{"formula": "Br adsorbed on clean Si(111)-2×2 (adatom and rest-atom structure), 1.3 atoms/nm²", "case": "A = 1.53 nm² per surface cell", "xc": "r²SCAN+rVV10", "remark": "from a provisional projection", "⟨ICOHP⟩ of intact Si–Si back bonds, before modification, surface Si sites taking up 1 added Br [eV]": -5.51, "mean ICOHP of the intact Si–Si back bonds after modification, for surface Si bonded to 1 added Br [eV]": -5.66}
{"formula": "single N atom on free-standing 1L h-BN with a four-atom vacancy of one B plus its three first neighbours", "case": "at the TS for diffusion through the layer", "xc": "HSE06-D3(BJ) on r²SCAN+rVV10 geometries", "remark": "bonds of the sheet break open; changing places with one of the sheet's atoms may be far easier", "total magnetic moment μ_tot (spin contribution) [μ_B]": 1, "calculated Eg at Γ (68-atom periodic sheet) [eV]": 2.69}
{"formula": "amorphous Ga-Zn oxide (Ga:Zn = 2:1)", "case": "Zn atom (bonded to 4 O at 1.91 to 2.09 Å) (the higher in coupling of 2 such), defect-free, quenched sample 3", "xc": "LAK on r²SCAN geometries", "remark": "such values missed their lab check; a learned potential made the glass", "QCC C_Q for Zn-67 [MHz]": 25.3}
{"formula": "SiO2 on Si0.75Ge0.25(001) strained to Si", "case": "Si dangling bond (backed by two Si and one Ge, a model of the Pb1 centre) near the interface, 1.0 Å into the Si0.75Ge0.25 from interface 1, total charge 0, reaction: Si-H + HCl → Si-Cl + H2", "xc": "RPBE", "remark": "one path at one site in one model; not checked against measurements", "reactant-state energy measured from the neutral passivated site and a gas-phase HCl molecule at infinite separation [eV]": 1.44, "relative energy of the transition structure (zero: neutral passivated defect alone + gaseous HCl) [eV]": 2.49, "relative energy of the final state (zero = neutral passivated site alone + HCl gas) [eV]": 1.70, "energy of the separated products relative to the separated reactants [eV]": 0.57}
{"formula": "elementary step Rh(acac)(CO)2* → Rh(CH3C(O)CHC(CH2)O)(CO)2* + H* on Si-precovered Rh(211) (4.5 Si/nm²)", "case": "1.78 nm² cell, acac: acetylacetonate", "xc": "harmonic transition-state theory on rev-vdW-DF2", "remark": "this method missed its lab check on clean surfaces' barriers; may be too fast, as any rise to the separated fragments isn't counted", "log10 k_fwd (s⁻¹) at 200 °C": 7.3, "log10 k_fwd (s⁻¹) at 300 °C": 8.2, "log10 k_fwd (s⁻¹) at 400 °C": 8.9, "base-10 logarithm of the reactive sticking coefficient at 300 °C": 0.0}
{"formula": "hydrogen transfer to the surface (CH2N* → HCN* + H*) on Si-terminated Mo3Si(110) with an initial Si adatom density of 17.7 nm⁻²", "case": "lateral cell area: 1.35 nm²", "xc": "harmonic transition-state theory on RPBE//rev-vdW-DF2", "remark": "the surface itself rearranges; the layer rearranges into a lower form than its reference; the search may have missed a lower arrangement of the layer", "base-10 logarithm of the per-site reverse rate constant in s⁻¹ at 300 °C and unit coverages": 6.7}
{"formula": "monoclinic hafnium dioxide", "case": "Nb substituting for Hf adjacent to La substituting for Hf, charge +2, spin 1, about C1 symmetry, nucleus: O with 2 Hf at 2.04 to 2.09 Å, 1 O at 2.09 Å and 1 La at 2.35 Å, 6.05 Å from the atom with the most spin", "xc": "r²SCAN on HSE06 geometries", "oxygen-17 quadrupole coupling constant (QCC) [MHz]": -6.93, "local spin population from Voronoi analysis [electrons]": 0.438}
{"formula": "single C atom adsorbed on Ag(110)", "xc": "DFT-PBEsol", "remark": "the same calculation in r2SCAN+rVV10 missed its lab check on barriers; the adatom is metastable, as it's lower once it enters or rearranges the surface", "lowest hopping diffusion barrier [eV]": 0.224}
{"formula": "clean Mo(110)", "case": "band of the symmetric N-H stretch of NH2 bonded to Mo and N (one mode per cell) at the reacting site after the step N2H4 → NHNH2* + H* (N2H4 dissociates at a bond to H), A_cell = 1.1 nm²", "xc": "rev-vdW-DF2", "remark": "such values missed their lab check in r2SCAN+rVV10; the product may have lower forms", "harmonic frequency ω [1/cm]": 3231}
{"formula": "bare Cu2O (111) substrate", "case": "surface Cu atom (bonded to O; 1.2 Å below the adsorbate-free surface's top heavy atom) beside reacted AlMe2(OiPr) (split into C4H10AlO (on Cu and O) and CH3 (on O)), adsorbate coverage of 0.81 per nm²", "xc": "r²SCAN ΔSCF on r²SCAN+rVV10 geometries", "remark": "its lab check passed, but had no case like this; another termination may be more stable; the surface is metastable, as it has a lower form; includes a rearrangement of the slab; other products may be lower; less sure for a transition metal in a compound", "binding energy offset of the copper 2p3/2 photoemission peak from the substrate's own peak [eV]": 0.07, "initial-state component of the Cu 2p3/2 binding energy shift with respect to the substrate line [eV]": -0.29, "ΔBE_final(Cu 2p3/2) vs. substrate peak [eV]": 0.36}
{"formula": "adsorbate-free monoclinic ZrO2(-111) surface", "case": "ordered monolayer of the alcohol C10H5F17O (R-OH → RO* + H*, R = 1H,1H,2H,2H-perfluorodecyl, H* on a surface anion), grafting density 2.25 molecules/nm², 1 per simulation cell", "xc": "rev-vdW-DF2", "no. of gauche bonds in tails [per cell]": 0, "average number of bonds to the surface [per molecule]": 3, "average length of the bonds between the molecule's oxygen and surface zirconium [Å]": 2.34, "molecule–substrate bond length d(F–Zr) [Å]": 2.76}
{"formula": "gallium(III) arsenide", "case": "Au substituting for Ga, 1×10^20 uncharged defects per cm³, each with 2 unpaired electrons", "xc": "PBEsol (partly with r²SCAN force constants) + T-matrix and Boltzmann transport", "remark": "the same calculation in r2SCAN missed its lab check; leaves out scattering by the defect's spin or reorientation; rough, as its electronic state depends on the k-points", "phonon thermal conductivity at 300 K with the defect's mass mismatch but unchanged force constants [W/mK]": 22.1, "LTC at 300 K with the defect modelled solely by changes in interatomic force constants [W/mK]": 18.1}
{"formula": "polar orthorhombic HfO2 whose cation sites are 6.25% Y and 6.25% Gd, with 3.12% of the O sites vacant to compensate", "case": "unstressed, a single quasi-random Hf28Y2Gd2O62 supercell, uniform P reversal in which polar and spacer layers trade places", "xc": "r²SCAN+rVV10", "remark": "not checked against measurements", "barrier height for polarization switching [meV per formula unit]": 47.7, "total energy change on polarization reversal with the dopant configuration frozen [meV per formula unit]": 39.8, "ferroelectric polarization Ps along c, half of the total reversal 2P_s [μC/cm2]": 43.1}
{"formula": "GaP (F-43m) at a substitutional Se doping level of 7.7×10²⁰ cm⁻³ (P-site dopant fraction x = 3.12%)", "case": "periodic charge-neutral doping, pristine r2SCAN lattice constants, SOC not included", "xc": "HSE06 on r²SCAN geometries", "remark": "not checked against measurements", "number of free electrons donated by each dopant atom": 1, "calculated EC − EV of the undoped host [eV]": 2.262}
{"formula": "amorphous In-Ga-Zn oxide (In:Ga:Zn = 2:1:3)", "case": "Zn atom (bonded to 4 O at 1.88 to 2.03 Å), defect-free, quenched sample 6", "xc": "LAK on r²SCAN geometries", "remark": "such values missed their lab check; a learned potential made the glass", "QCC C_Q for Zn-67 [MHz]": 22.0}
{"formula": "CH2CC on the Al-terminated (10-11) surface of Ni2Al3", "xc": "RPBE//rev-vdW-DF2", "remark": "the same calculation in rev-vdW-DF2 missed its lab check", "energy of formation from CH4(g) and H2(g) [eV]": 4.31}